First-principles data

amorphous Ga-Zn oxide (Ga:Zn = 1:5), Zn atom (bonded to 3 O; to 4 O without the defect; 1.83 Å from the defect) at an O vacancy (charge 0; the missing O was bonded to 1 Ga and 3 Zn; nearest metals Zn at 1.4 Å, Zn at 1.8 Å, Zn at 1.9 Å, Ga at 3.0 Å and Zn at 3.4 Å); HSE06 on r²SCAN geometries (remark: such values missed their lab check; a learned potential made the glass; includes a lasting rearrangement of the glass); ⁶⁷Zn quadrupole coupling C_Q (eQV_zz/h) 23.7 MHz